Computed values

Q: What does scalar-relativistic PBE0 give for a two-atom system of uncharged Lu and Hg in free space (lowest-energy state found, zero impact parameter, as a function of c.m. collision energy) (remark: not checked against measurements)?
A: The distance of closest approach r_0 at E = 1000 eV is 0.769 Å and the distance of closest approach r_0 at E = 3000 eV is 0.583 Å.

Q: What does DFT (r2SCAN) give for an O atom (bonded to 2 In and 2 Zn; 3.33 Å from the defect) at an O vacancy (charge +2; the missing O was bonded to 1 In, 2 Ga and 1 Zn; nearest metals In at 1.9 Å, Ga at 2.2 Å, Zn at 2.2 Å, Ga at 2.3 Å and Zn at 2.9 Å) in amorphous 2:1:1 indium-gallium-zinc oxide (remark: such values missed their lab check; a learned potential made the glass)?
A: The ¹⁷O quadrupolar coupling constant C_Q is 3.37 MHz and the electric-field-gradient (EFG) asymmetry η is 0.79.

Task: estimate the rev-vdW-DF2 result for SiH4 adsorbed on Si-terminated IrSi(011) (axes b < a < c) precovered with 2.5 CH2CHCH2 per nm² (surface cell area 1.57 nm²) (remark: this method missed its lab check on clean surfaces).
Answer: E_ads (negative if bound) -0.24 eV

Task: estimate the r²SCAN+rVV10 result for 2H-phase WS₂ (P63/mmc) with 6.25% substitution of F for S (dopant density 2.3×10²¹ cm⁻³) (bulk layered crystal, periodic array of neutral dopants, at the undoped r2SCAN+rVV10 lattice, site symmetry m) (remark: not checked against measurements; another form is close in energy, and other methods may prefer it).
Answer: mean NN distance d_NN of F 2.348 Å, minimum nearest-neighbor bond length d_min of F 2.164 Å, d_max(F–NN) 2.716 Å, deviation of the fluorine position from the ideal site 0.39 Å, total moment μ_tot per dopant 1 μ_B and average nearest-neighbor distance of the replaced atom in the undoped crystal 2.409 Å

Q: What does RPBE on r²SCAN geometries give for Zn migration by the vacancy mechanism in RhSi (Pnma) (on Si's site, paired with a vacancy of Si, axes b < a < c, rich limits set by the pure elements or spontaneous vacancies, ignoring other compounds) (remark: the same calculation in r2SCAN missed its lab check; diffusion in real samples may be far faster)?
A: The activation energy of diffusion with equilibrium vacancies, Rh-rich is 1.80 eV and the activation energy of diffusion with equilibrium vacancies, Si-rich is 3.38 eV.

Q: What does DFT (r2SCAN) give for an excess V atom in non-crystalline Ta₃₆Si₁₄N₅₀ (geometry-optimized from the largest cavities, site average) (remark: this method missed its lab check; a learned potential made the glass; the glass settled further at some sites; other atoms move most in some hops; an estimate, as the glass settled further at some sites; single hops understate the barrier to diffusion)?
A: The solution energy at the saddle point of the lowest-barrier hop, relative to bulk V is 0.75 eV.

Q: What does HSE06+D3(BJ) give for a V_O–2F complex near the a-Al₂O₃/monolayer MoS₂ interface (1.5 Å into the a-Al₂O₃ from interface 1) (remark: one site in one model; includes a wider rearrangement of the stack; a lower structure may be missing; not checked against measurements)?
A: The ΔE_rxn for passivation against F₂ molecules at a mid-gap E_F of monolayer MoS₂ (negative exothermic) is -7.31 eV and the passivation reaction energy (negative if exothermic) from 2 HF, releasing H2 (Fermi level at mid-gap of monolayer MoS2) is -1.50 eV.

Task: estimate the HSE06 on r²SCAN geometries result for an In atom (bonded to 5 O; 3.91 Å from the defect) at interstitial H (charge +1; as a hydroxyl; nearest metals Zn at 2.4 Å, Zn at 2.4 Å, Zn at 2.4 Å, Zn at 2.6 Å and In at 2.7 Å) in amorphous 1:1:4 indium-gallium-zinc oxide (remark: such values missed their lab check, which had only other elements; a learned potential made the glass; includes a lasting rearrangement of the glass).
Answer: C_Q(¹¹⁵In) -192 MHz

Q: What does HSE06 ΔSCF on r²SCAN+rVV10 geometries give for an N atom (bonded to 2 C and Hf, and to In of the surface; one of 2 alike) of intact adsorbed Hf(NMe2)4 on bixbyite In₂O₃ exposing an adsorbate-free (111) plane (adsorption density 0.56 nm⁻²) (remark: not checked against measurements)?
A: The N 1s XPS chemical shift vs. N bonded to 2 C and one Hf in gaseous tetrakis(dimethylamido)hafnium is 0.78 eV.

Q: What does DFT (r2SCAN) give for antipolar orthorhombic (Pbca) ZrO2 with Na on 6.25% of the cation sites and compensating vacancies on 4.69% of the O sites (stress-free, one quasi-random Zr30Na2O61 cell) (remark: not checked against measurements)?
A: The energy above the polar orthorhombic phase (Pca2_1) is -22.1 meV per formula unit.

Task: estimate the r²SCAN ΔSCF on r²SCAN+rVV10 geometries result for an Al atom (in AlCl2; bonded to 2 Cl, and to 2 O of the surface) of the adsorbed product of the step O-H* + AlCl3 → O-AlCl2* + HCl on anatase TiO₂(001) hydroxylated to 4.7 terminal OH groups/nm² (adsorption density 0.78 nm⁻²) (remark: its lab check passed, but had no case like this; the real surface's full reconstruction is left out; its calibration, in a metal, may not carry over; the product may have lower forms).
Answer: E_B(Al 2p3/2) (adsorbate-free surface E_vac = 0, calibrated to one experimental line) 79.91 eV

Task: estimate the rev-vdW-DF2 result for the band of the umbrella of CH3 bonded to C (one mode per cell) at the reacting site after the step Si-H* + Si(nPr)(OMe)3 → Si-Si(nPr)(OMe)2* + MeOH on H-terminated Si(100)-(2×1) (one H per dimer atom) (cell area 1.2 nm²) (remark: not checked against measurements; the product may have lower forms).
Answer: infrared band strength per cell for out-of-plane polarisation 1.2 km/mol

Q: What does r²SCAN+rVV10 give for MgCp2 adsorbed on bare Cu2O(111) (coverage 0.81 per nm², intact) (remark: partly dissociated, with a bond stretched by over 18%; a bond of the surface opens)?
A: The deformation energy of the surface is 2.18 eV, the distortion energy of the adsorbate, E_dist,ads is 3.37 eV, the interaction energy of adsorbate and substrate frozen in their adsorbed geometries is -8.22 eV and the adsorption energy contribution from nonlocal vdW correlation is -0.75 eV.

Task: estimate the RPBE//r²SCAN+rVV10 result for the etch step *PdBr + *Br → PdBr2(g) (the Pd is an adatom, and takes Br from the terrace) on Pd(111) with its terrace covered by 3.8 Br per nm² (1.05 nm² surface cell) (remark: not checked against measurements; its electronic state is in doubt; the saddle may be that of another motion).
Answer: reaction barrier 0.01 eV and reverse barrier from the adsorbed products 0.35 eV

Q: What does HISS + one-dimensional multiphonon theory with HSE06 coupling give for the Sn_Hf-Ta_Hf complex in monoclinic hafnium oxide (spin magnetic moments of 1 and 2 μB in charge states -2 and -3, respectively) (remark: the pair isn't bound at some charges; depends on where the coupling is taken; such values missed their lab check badly, and real capture can be far faster)?
A: The direct MPE electron capture cross section at 300 K (initial charge -2) is 5.6e-21 cm².

Task: estimate the r²SCAN+rVV10 result for a 6-atom Bi cluster on bare TiC(100) (lowest heaped or upright form).
Answer: shortest intracluster Bi–Bi distance 2.98 Å, nearest-neighbour distance to surface C 2.26 Å, Q_Bader of the cluster 0.86 e, cluster-projected net spin moment, Hirshfeld scheme 0.0 μ_B and adhesion energy relative to the free cluster frozen in its supported geometry (positive = bound) 7.42 eV

Task: estimate the transition-state theory on RPBE//r²SCAN+rVV10 result for the etch step (*Ge)2(*GeH)GeF + HF(g) + NH3(g) → (*Ge)2GeF2 + *GeH2 + NH3(g) (HF breaking the Ge-Ge dimer bond, with NH3 as the proton's relay) on H-terminated Ge(100)-(2×1) (one H per dimer atom) (1.28 nm² surface cell) (remark: r2SCAN+rVV10 missed its lab check on barriers).
Answer: log10 of the rate constant in s⁻¹ for reaction from the adsorbed state at 25 °C -2.1 and log10 of the rate constant in s⁻¹ for reaction from the adsorbed state at 250 °C 4.4

Task: estimate the r²SCAN+rVV10 result for AlN(101̄0) (one OH per top Al, one H per top N) after HCl adsorption of 6.5 nm⁻² (0.93 nm² surface cell) (remark: a rebuilt layer, which a real surface needn't reach; the starting surface has a lower form).
Answer: Bader charge state (average net charge) of newly added H attached to 1 N 0.43 e

Q: What does DFT (r2SCAN) give for the Ca_Al-Y_Al complex in sapphire (alumina) (charge -1, atom: Ca with 6 O at 2.06 to 2.34 Å, part of the defect)?
A: The ground-state Bader charge of Ca is 1.49 e.

Q: What does PBEsol on r²SCAN geometries give for a Ga_Al center in niobium trialuminide (#139) (energetically preferred site among the inequivalent ones) (remark: not checked against measurements)?
A: The heat of solution of gallium (references: bulk Ga and bulk Al) is -0.01 eV.

Task: estimate the optB88-vdW//rev-vdW-DF2 result for the reaction Rh(MeCp)(chd)* → Rh(cyclo[CH2CHCHCHCHCH])(MeCp)* + H* on Rh(100) (chd: 1,3-cyclohexadiene) (remark: the same calculation in rev-vdW-DF2 missed its lab check; an adsorbed state has a lower form, perhaps behind a barrier; a lower path, on which other bonds change too, may exist).
Answer: transition-state energy relative to the adsorbed reactant 0.91 eV

Task: estimate the RPBE//r²SCAN+rVV10 result for the reaction Cu* + 2 Cl* + 2 HNMe2(g) → Cu vacancy + Cu(NMe2)2(g) + 2 HCl(g) at a top Cu atom (originally bonded to 4 Cl) on (001) CuCl₂ (1.67 nm² surface cell) (remark: r2SCAN+rVV10 missed its lab check on which materials etch; a lower magnetic state may exist; its electronic state is in doubt).
Answer: energy change of the overall reaction per etched atom 2.36 eV

Task: estimate the DFT (r2SCAN) result for an In atom (bonded to 5 O; 3.68 Å from the defect) at an O vacancy holding one H (charge -1; as H on metal; the missing O was bonded to 3 Ga; nearest metals Ga at 1.8 Å, Ga at 1.8 Å, Ga at 2.0 Å, Ga at 3.3 Å and Ga at 3.6 Å) in amorphous In-Ga-O with In:Ga = 1:5 (remark: not checked against measurements; a learned potential made the glass; metals trap two of the electrons, and in HSE06 such forms are almost never as stable as charge +1; without the cell's charged background, about 0.2 eV higher per unit of positive charge; with the core hole its sign may differ).
Answer: initial-state ΔBE(In 1s) vs. the In mean in the defect-free film 0.07 eV and initial-state In 1s core-level shift (CLS) from the same atom's binding energy in the pristine structure -0.16 eV

Q: What does DFT (r2SCAN) give for N on Si's site near the interface of SiO2 on Si(001) (model 2) (0.8 Å into the a-SiO₂ from interface 1) (remark: one site in one model; one charge is only metastable; includes a wider rearrangement of the stack; the same calculation in HSE06 missed its lab check)?
A: The ε(0/-1) − E_VBM, Si is -0.06 eV.

Q: What does DFT (r2SCAN) give for zirconia (#137) (tetragonal phase, pulled along [110] with every other stress component zero) (remark: past the first instability in r2SCAN)?
A: The ΔV/V_0 at 35% tensile strain is 34.6 %, the ΔV/V_0 at 37.5% tensile strain is 38.1 %, the ΔV/V_0 at 40% tensile strain is 41.8 %, the ΔV/V_0 at 42.5% tensile strain is 45.3 %, the ΔV/V_0 at 45% tensile strain is 48.9 % and the ΔV/V_0 at 47.5% tensile strain is 51.3 %.

Task: estimate the DFT (r2SCAN) result for an In atom (with a share of the trapped electrons; neighbours O at 2.09, 2.11 and 2.15 Å; nearest metal In at 2.78 Å; 4.36 Å from the defect) at interstitial H (charge -1; as a hydroxyl; nearest metals Zn at 2.2 Å, In at 2.3 Å, In at 2.6 Å, In at 2.8 Å and In at 3.4 Å) in amorphous In-Zn oxide (In:Zn = 5:1) (remark: not checked against measurements; a learned potential made the glass; it may ionize in a larger cell; metals trap two of the electrons, and in HSE06 such forms are almost never as stable as charge +1; without the cell's charged background, about 0.2 eV higher per unit of positive charge; with the core hole its sign may differ).
Answer: initial-state ΔBE(In 1s) vs. the In mean in the defect-free film 0.17 eV and initial-state In 1s core-level shift (CLS) from the same atom's binding energy in the pristine structure 0.02 eV

Q: What does PW6B95-D3(BJ)//ωB97X-D3(BJ) give for the silyl-transfer reaction VCl₄ + SiHCl₃ → V(SiCl₃)Cl₃ + HCl in the gas phase (remark: not checked against measurements)?
A: The 298 K reaction enthalpy is 100.9 kJ/mol.

Q: What does PBEsol ΔSCF on r²SCAN+rVV10 geometries give for an In atom (in C2H6In; bonded to 2 C, and to O of the surface) of the adsorbed product of the step InMe3 → InMe2* + Me* on Ru(0001)-p(2×2)-O (θ = 1/4, hcp sites) (adsorption density 0.99 nm⁻²) (remark: not checked against measurements; the product may have lower forms)?
A: The work-function-corrected In 3d5/2 core-level shift relative to In bonded to 3 C in gaseous InMe3 (adsorbate-free surface Φ added) is 0.09 eV.

Q: What does rev-vdW-DF2//r²SCAN+rVV10 give for H2O2 adsorbed on bare In0.5Ga0.5As(110) (coverage 0.69 per nm², intact) (remark: the same calculation in r2SCAN+rVV10 missed its lab check; the alloy is an ordered stand-in; at best metastable, as a reacted form is lower in r2SCAN+rVV10)?
A: The adsorption energy E_ads (negative = exothermic) is -0.75 eV.

Q: What does PBE0-D3(BJ)//ωB97X-D3(BJ) give for the gas-phase protolysis Rh(MeCp)(chd) + HI → Rh(chd)I + MeCpH (MeCpH: 1-methylcyclopentadiene, chd: 1,3-cyclohexadiene) (remark: the same calculation in ωB97M-V missed its lab check on transition metals' reaction enthalpies)?
A: The 298 K reaction enthalpy is 53.3 kJ/mol.

Q: What does PBE0-D3(BJ)//ωB97X-D3(BJ) give for the gas-phase reaction Al(CH₃O)₂(CH₃) + CH₃OH → Al(CH₃O)₃ + CH₄ (remark: the same calculation in ωB97M-V missed its lab check on activation energies)?
A: The ΔH‡(298 K) relative to separated reactants on the singlet surface is -17.8 kJ/mol.

Q: What does hybrid DFT (HSE06) give for Li on Ga's site next to a vacancy of O in beta-Ga2O3 (C2/m) (on the O site with 3 Ga neighbours at a mean 1.91 Å and the Ga site with 6 O neighbours at a mean 2.00 Å, net spin 1 μB at charge -1 and 0 μB at charge -2, in a metastable form at charge -2) (remark: one charge is never the lowest (negative U); the host also self-traps holes; such barriers missed their lab check, and real ones can be far lower)?
A: The Marcus-theory energy barrier to hole capture, initial charge -2 is 0.59 eV.